First-principles data

| Crystal | Space group | Method | Remark | Result |
|---|---|---|---|---|
| BiMgF5 | C2/c | r²SCAN | - | elastic constant (C11) 138 GPa; elastic constant (C12) 23.0 GPa; elastic constant (C13) 58.6 GPa; elastic constant (C22) 137 GPa; elastic constant (C23) 63.6 GPa; elastic constant (C33) 120 GPa |
| La4CTe2S | P2/m | r2SCAN+rVV10 | - | elastic constant (C46) 20.1 GPa |
| C8H6O2N2S4 | P-1 | r2SCAN+rVV10 | - | elastic constant (C45) 3.4 GPa; elastic constant (C46) -1.3 GPa; elastic constant (C56) 1.7 GPa |
| NiSiP2 | P-4m2 | r²SCAN | - | elastic constant (C11) 181 GPa; elastic constant (C12) 57.0 GPa; elastic constant (C13) 101 GPa; elastic constant (C33) 195 GPa; elastic constant (C44) 56.8 GPa; elastic constant (C66) 30.6 GPa |
| C24H30Dy2O18P6 | P-1 | r2SCAN+rVV10 | - | elastic constant (C24) -1.3 GPa; elastic constant (C25) 2.8 GPa; elastic constant (C26) 3.5 GPa; elastic constant (C34) -12.7 GPa; elastic constant (C35) -6.8 GPa; elastic constant (C36) -0.8 GPa |
| NdBO3 | P-1 | r²SCAN | - | elastic constant (C44) 34.8 GPa; elastic constant (C55) 57.9 GPa; elastic constant (C66) 36.2 GPa; elastic constant (C14) -2.6 GPa; elastic constant (C15) -43.0 GPa; elastic constant (C16) -46.2 GPa |
| Ge2O3 | R-3 | r2SCAN+rVV10 | - | elastic constant (C11) 238 GPa; elastic constant (C12) 74.0 GPa; elastic constant (C13) 11.1 GPa; elastic constant (C33) 31.0 GPa; elastic constant (C44) 9.5 GPa; elastic constant (C14) 1.3 GPa |
| Hf3Ir2Zn | Cmmm | r²SCAN | - | elastic constant (C11) 259 GPa; elastic constant (C12) 111 GPa; elastic constant (C13) 155 GPa; elastic constant (C22) 278 GPa; elastic constant (C23) 163 GPa; elastic constant (C33) 250 GPa |
| C14H14AgClN4O6 | C2/c | r2SCAN+rVV10 | - | elastic constant (C44) 18.3 GPa; elastic constant (C55) 14.3 GPa; elastic constant (C66) 11.2 GPa; elastic constant (C15) 6.3 GPa; elastic constant (C25) 4.0 GPa; elastic constant (C35) 24.5 GPa |
| C8H13N3O5 | P2_1 | r2SCAN+rVV10 | - | elastic constant (C11) 15.4 GPa; elastic constant (C12) 12.6 GPa; elastic constant (C13) 3.4 GPa; elastic constant (C22) 34.4 GPa; elastic constant (C23) 8.9 GPa; elastic constant (C33) 24.5 GPa |
| Tl2CS3 | C2/c | r2SCAN+rVV10 | - | elastic constant (C44) 6.8 GPa; elastic constant (C55) 9.0 GPa; elastic constant (C66) 14.7 GPa; elastic constant (C15) -2.2 GPa; elastic constant (C25) 2.8 GPa; elastic constant (C35) 2.6 GPa |
| MgGa8 | I4/mmm | r²SCAN | elastically unstable | elastic constant (C11) 45.6 GPa; elastic constant (C12) 68.3 GPa; elastic constant (C13) 52.0 GPa; elastic constant (C33) 74.1 GPa; elastic constant (C44) 4.8 GPa; elastic constant (C66) -4.2 GPa |
| Rb3K2TlBr6 | C2/m | r2SCAN+rVV10 | - | elastic constant (C44) 18.9 GPa; elastic constant (C55) 6.1 GPa; elastic constant (C66) 4.5 GPa; elastic constant (C15) 6.7 GPa; elastic constant (C25) -3.5 GPa; elastic constant (C35) -2.9 GPa |
| Sr4FeSbO8 | Cmmm | r2SCAN+U | - | elastic constant (C11) 213 GPa; elastic constant (C12) 84.8 GPa; elastic constant (C13) 68.1 GPa; elastic constant (C22) 240 GPa; elastic constant (C23) 89.1 GPa; elastic constant (C33) 185 GPa |
| Ba2P2TeO9 | P-1 | r²SCAN | - | elastic constant (C44) 33.0 GPa; elastic constant (C55) 30.5 GPa; elastic constant (C66) 15.7 GPa; elastic constant (C14) 6.3 GPa; elastic constant (C15) 0.4 GPa; elastic constant (C16) -0.4 GPa |
| Ba4FeOs2O12 | R-3m | r²SCAN | - | elastic constant (C11) 221 GPa; elastic constant (C12) 92.4 GPa; elastic constant (C13) 66.1 GPa; elastic constant (C33) 173 GPa; elastic constant (C44) 51.0 GPa; elastic constant (C14) 13.9 GPa |
| NiAsO2 | P1 | r2SCAN+U | - | elastic constant (C24) 2.0 GPa; elastic constant (C25) 10.0 GPa; elastic constant (C26) 5.0 GPa; elastic constant (C34) -2.1 GPa; elastic constant (C35) 25.1 GPa; elastic constant (C36) 1.3 GPa |
| RbMnF4·H2O | C2/c | r2SCAN+U | - | elastic constant (C44) 8.8 GPa; elastic constant (C55) 17.0 GPa; elastic constant (C66) 17.3 GPa; elastic constant (C15) 16.9 GPa; elastic constant (C25) 1.9 GPa; elastic constant (C35) 9.3 GPa |
| Ta5Pd | Cmmm | r²SCAN | - | elastic constant (C11) 265 GPa; elastic constant (C12) 151 GPa; elastic constant (C13) 183 GPa; elastic constant (C22) 324 GPa; elastic constant (C23) 169 GPa; elastic constant (C33) 282 GPa |
| Fe3Al2B2 | P2/m | r²SCAN | - | elastic constant (C46) 5.1 GPa |
| CoNi2 | Immm | r²SCAN | - | elastic constant (C11) 441 GPa; elastic constant (C12) 166 GPa; elastic constant (C13) 75.2 GPa; elastic constant (C22) 317 GPa; elastic constant (C23) 174 GPa; elastic constant (C33) 420 GPa |
| LuBiO4 | C2/c | r²SCAN | - | elastic constant (C44) 46.4 GPa; elastic constant (C55) 95.9 GPa; elastic constant (C66) 44.3 GPa; elastic constant (C15) 10.3 GPa; elastic constant (C25) -5.1 GPa; elastic constant (C35) -30.6 GPa |
| MgFe2 | P6_3/mmc | r²SCAN | - | elastic constant (C11) 175 GPa; elastic constant (C12) 57.1 GPa; elastic constant (C13) 61.1 GPa; elastic constant (C33) 159 GPa; elastic constant (C44) 55.6 GPa |
| Zr2Pd3 | I4/mmm | r²SCAN | - | elastic constant (C11) 204 GPa; elastic constant (C12) 153 GPa; elastic constant (C13) 113 GPa; elastic constant (C33) 250 GPa; elastic constant (C44) 42.4 GPa; elastic constant (C66) 78.1 GPa |
| FePd4In | C2/m | r²SCAN | - | elastic constant (C46) -18.3 GPa |
| C4H17B11 | P2_1/m | r2SCAN+rVV10 | - | elastic constant (C11) 15.0 GPa; elastic constant (C12) 7.4 GPa; elastic constant (C13) 7.8 GPa; elastic constant (C22) 16.1 GPa; elastic constant (C23) 4.5 GPa; elastic constant (C33) 22.4 GPa |
| CuCd2GaS4 | Cm | r²SCAN | - | elastic constant (C44) 22.0 GPa; elastic constant (C55) 27.5 GPa; elastic constant (C66) 19.0 GPa; elastic constant (C15) 16.1 GPa; elastic constant (C25) -0.3 GPa; elastic constant (C35) 2.3 GPa |
| Y2Pt3Al5 | Cmc2_1 | r²SCAN | - | elastic constant (C11) 224 GPa; elastic constant (C12) 89.1 GPa; elastic constant (C13) 97.7 GPa; elastic constant (C22) 197 GPa; elastic constant (C23) 80.9 GPa; elastic constant (C33) 164 GPa |
| ScZrIr | Pnma | r²SCAN | - | elastic constant (C44) 37.6 GPa; elastic constant (C55) 27.5 GPa; elastic constant (C66) 38.6 GPa |
| KSmGeSe4 | P21 | r2SCAN+rVV10 | - | elastic constant (C44) 9.9 GPa; elastic constant (C55) 13.4 GPa; elastic constant (C66) 14.8 GPa; elastic constant (C15) -8.1 GPa; elastic constant (C25) 0.4 GPa; elastic constant (C35) 2.2 GPa |
| doubly ordered perovskite NaYNiWO6 | - | r2SCAN+U | - | elastic constant (C46) -0.4 GPa |
| Sr3P2 (strontium phosphide) | Ia-3 | r2SCAN+rVV10 | - | elastic constant (C11) 51.6 GPa; elastic constant (C12) 27.7 GPa; elastic constant (C44) 16.6 GPa |